Simulation summary

According to r2SCAN+U, Ni$_{3}$Mo$_{2}$O$_{8}$(TeO$_{3}$) [C2/m] has a Néel temperature T$_{N}$ of 9.3 K, a mean-field critical temperature of 19 K, a Curie-Weiss temperature θ$_{CW}$ of 6.6 K, a width of the magnon spectrum of 7.9 meV, a maximum spin-wave velocity of 1.1 km/s and a lowest spin-wave speed c$_{min}$ of 0.23 km/s.